crystal & symmetry & system & theory & remark & result \\
\hline
amorphous InZnO_x (In/Zn = 1/5) & - & O atom (bonded to 4 Zn; 3.91 Å from the defect) at an O vacancy holding one H (charge -1; as H on metal; the missing O was bonded to 1 In and 3 Zn; nearest metals Zn at 1.8 Å, Zn at 2.2 Å, In at 2.3 Å, Zn at 2.5 Å and Zn at 3.1 Å) & LAK on r²SCAN geometries & such values missed their lab check; a learned potential made the glass; it may ionize in a larger cell; metals trap two of the electrons, and in HSE06 such forms are almost never as stable as charge +1 & nuclear quadrupole coupling constant C_Q of ¹⁷O 1.23 MHz \\
substitutional nitrogen impurity (N_O) in amorphous In-Ga-Zn-O of composition In:Ga:Zn = 3:2:1 & - & host O site with Ga/In/In/Zn neighbours originally at 1.91/2.17/2.21/2.24 Å & DD-PBE0 & a learned potential made the glass; not checked against measurements, and a related check on crystals missed; one site in one model & energy of reaction of ½N2 with the oxygen vacancy of charge 0 to give a filled site of charge -1 (Fermi level at the bottom of the conduction band, negative if energetically favourable) -0.36 eV; energy of reaction of ½N2 with the oxygen vacancy of charge +2 to give a filled site of charge -1 (Fermi level at the bottom of the conduction band, negative if energetically favourable) -0.26 eV \\
dissociative ionization of gaseous SeO2Cl2 into SeOCl2 + O⁺ + 2 e⁻ by electron impact & - & - & B2GP-PLYP-D3(BJ)//ωB97X-D3(BJ) & not checked against measurements & reaction threshold energy from thermochemistry at 0 K 15.78 eV \\
scission of surface-bound CHNH into surface-bound CH and NH on Cu(111) & - & - & rev-vdW-DF2 & - & d(C–N) at the transition state for the bond being cleaved 2.08 Å; imaginary frequency of the transition state (magnitude, rigid slab) 354 1/cm; net adsorbate charge at the transition state from Bader analysis -1.01 e; zero-point energy contribution to the forward activation barrier -0.08 eV \\
Al9 Ir2 & P2_1/c & r²SCAN geometry, a < b < c setting & r²SCAN + Boltzmann transport with a constant relaxation time & this method missed its lab check on Hall coefficients for a constant mean free path; a component's sign depends on the scattering that is assumed & orientation-averaged normal Hall coefficient at 295 K (low field, negative for n-type conduction) 0.787 ×10⁻¹⁰ m³/C \\
gas-phase oxidative addition of HCl to Ru(C6H6) to form RuH(C6H6)Cl & - & - & ωB97X-D3(BJ) & - & Hirshfeld charge of the ruthenium atom in the product 0.32 e \\
rhodium metal & Fm-3m & Ni impurity on the (111) surface, unreconstructed (332) vicinal face, close-packed B ledges with triangular microfacets, 12.3 Å terraces, Ni(ad) in an hcp hollow on the terrace, one per 8.0 Å of ledge & LDA on rescaled PBEsol geometries & - & magnetic moment on the Ni atom 0.0 μB \\
free-standing (011) slab of polar orthorhombic (Pca21) HfO2 with 8 cation layers & - & polar axis [001], adsorbates: Cl⁻ (positive face) and H⁺ (negative face), 1 each per 37 Å² & r²SCAN+rVV10 & not checked against measurements & ECoN in cation layer 7 (numbered from the positive face of the polarization) 6.9; ECoN in cation layer 8 (numbered from the positive face of the polarization) 5.3 \\
non-crystalline InGaZnO4 formed by cooling at 270 kelvin per picosecond & - & In atom (bonded to 4 O; 3.87 Å from the defect) at an O vacancy holding one H (charge -1; as H on metal; the missing O was bonded to 2 In and 1 Ga; nearest metals Zn at 1.7 Å, In at 2.0 Å, In at 2.5 Å, Zn at 3.0 Å and Ga at 3.5 Å) & r2SCAN & not checked against measurements; a learned potential made the glass; it may ionize in a larger cell; metals trap two of the electrons, and in HSE06 such forms are almost never as stable as charge +1; without the cell's charged background, about 0.2 eV higher per unit of positive charge; with the core hole its sign may differ & initial-state indium 1s core-electron binding energy minus its mean value in the film without defects 0.11 eV; initial-state chemical shift of the In 1s XPS binding energy from the same atom's defect-free value -0.10 eV \\
oxidation of the Si-Si bond in the SiGe cluster model SiH2(OH)-Si(SiH3)(GeH3)2 by aqueous H2O2 & - & 3 more waters included explicitly, 1 mol dm⁻³ etchant, oxidation proceeds stepwise & B3LYP-D4/C-PCM & this method missed its lab check & Gibbs free energy rise ΔG (25 °C, between the two barrier-defining points of ωB97M-V) 81.1 kJ mol⁻¹ \\
Al1 Cu2 Sc1 & Fm-3m & crystal structure from r2SCAN & r²SCAN + Boltzmann transport with a constant relaxation time & this method missed its lab check on Hall coefficients for a constant mean free path & ordinary low-field Hall coefficient RH at 295 K (negative for electrons) 0.240 ×10⁻¹⁰ m³/C \\
gaseous TaF4(NEt2) & - & - & PBE0-D3(BJ) & - & permanent electric dipole moment 4.49 D; highest occupied molecular orbital eigenvalue, ε_HOMO -7.84 eV; computed HOMO-LUMO separation 6.08 eV; zero-point correction 388.7 kJ mol⁻¹; absolute entropy at 298 K (standard state) 487 J/(mol K); harmonic wavenumber of the strongest infrared band 632 1/cm \\